We ran DFT (r2SCAN) on fluorine at the oxygen position in rutile rhodium dioxide (1-in-16 replacement) and found that its a-axis lattice constant is 4.506 Å, its lattice parameter c is 3.100 Å, its average bond length at the dopant site (3 nearest neighbors) is 2.066 Å and its relative change in volume per atom is 1.070 %.
When a neutral interstitial hydrogen atom in InGaSe2 (P-3m1) (32-atom simulation cell, with respect to the elemental phases) is calculated with SevenNet-l3i5+D3(BJ) (machine-learned potential), the ΔE_f is 0.51 eV.